Calculated properties

* ZnBeSe2(1 1 0) slab (space group Pmn21, No. 31), film thickness 10.2 Å: HSEsol EA 3.50 eV